Computed values

r2SCAN+rVV10 with PBEsol's Born charges and ε∞ predicts that Ruddlesden-Popper-type Sr4Ti3O10 with tin substituting for 2 of the titanium atoms in 2 formula units (lowest arrangement found, stress-free, space group Cmce, the ideal Ruddlesden-Popper cell's axes a ≤ b, single domain at 0 K and fixed strain) (remark: this method missed its lab check; the Ruddlesden-Popper cell can't hold tilts that may lower it; functionals give different space groups) has an effective dielectric constant along the b axis over a ±1 MV/cm field range of 102, an induced polarisation along the b axis at 1 MV/cm of 8.92 μC cm⁻² and a charged energy density for a b-axis field of 1 MV/cm of 3.73 J/cm³. r2SCAN+rVV10 gives the etch step *InCl + HCl(g) → *InCl-Cl + H (on 1 O) (HCl splitting its H-Cl bond; once the site has reacted with 1 HCl) on clean amorphous InGaZnO4 surface (site with one In having initial d(In–O) = 1.96, 2.01, 2.13, 2.22 Å, cell area 1.16 nm²) (remark: one patch of a glass that a learned potential made; the reference surface relaxed to a lower form; the saddle may be that of another motion; the site starts with other ligands than the equation's; charges from the smooth valence density) a net Bader charge on the atoms originating from the gas at the transition state of 0.05 e. r2SCAN gives BeTe (beryllium telluride) (F-43m, #216) (stretched along [110], otherwise unconstrained) a d_min(Be–Te) at peak stress (neighbor pairs of the unstrained lattice) of 2.41 angstrom and a max. Be-Te interatomic distance at max. stress (zero-strain neighbor list) of 2.77 angstrom. rev-vdW-DF2//r2SCAN+rVV10 predicts that the reaction O-H* + Ti(OtBu)4 → O-Ti(OtBu)3* + tBuOH (first ligand exchange) on α-cristobalite SiO2(101) surface with 4.9 single silanol groups/nm² (calculated in a cell of 1.63 square nanometers) (remark: not checked against measurements) has an E_ads before reaction (negative = bound) of -1.21 eV, an E(separated products) − E(separated reactants) of -0.98 eV, a reaction energy ΔE at the best site sampled, with reactants and products at infinite separation of -1.07 eV, an energy change on going from infinitely separated reactants to surface-bound products, before any desorb of -0.81 eV and a desorption energy of the gaseous byproduct of -0.18 eV. r2SCAN predicts that WC (tungsten carbide) (P-6m2, #187) (WC-type, equal tensile stress in all directions) has a mean stress σ_m in hydrostatic tension at 0.8% mean normal strain of 9.17 GPa, a mean stress σ_m in hydrostatic tension at 2% mean normal strain of 21.1 GPa, a mean stress σ_m in hydrostatic tension at 4% mean normal strain of 36.9 GPa, a mean stress σ_m in hydrostatic tension at 6% mean normal strain of 48.4 GPa, a mean stress σ_m in hydrostatic tension at 8% mean normal strain of 56.5 GPa and a mean stress σ_m in hydrostatic tension at 10% mean normal strain of 61.8 GPa. LDA on rescaled PBEsol geometries gives the close-packed step edges (alternating A/B) on the (0001) face of Co (cobalt) (P63/mmc, #194) (1 ML high, unreconstructed) (remark: the same calculation in r2SCAN+rVV10 missed its lab check) an isolated-ledge energy per unit length extrapolated from vicinal surfaces with 4.3–10.6 Å wide terraces of 207.1 meV/Å. detailed balance with unit sticking on rev-vdW-DF2 gives Al(C2H5)2Cl* on Al-terminated D0₂₃ (tI16) ZrAl3(110) (remark: this method missed its lab check on binding energies; some starts fell apart, so it may be short-lived) a log10 of the thermal desorption rate constant k_des in s⁻¹ at 200 °C of 0.9, a log10 of the thermal desorption rate constant k_des in s⁻¹ at 300 °C of 3.8 and a log10 of the thermal desorption rate constant k_des in s⁻¹ at 400 °C of 5.9. r2SCAN+rVV10 predicts that the etch step CF4(g) → CF3 (near the surface, with no covalent bond to it) + F (on 1 Ga) (CF4 breaking its C-F bond) on bare GaP(110) (1.25 nm² cell) has a Bader charge of the reacting Ga atom at the transition state of 1.17 e, a Bader charge of the reacting C atom at the transition state of 2.18 e and a Bader charge of the reacting F atom at the transition state of -0.71 e.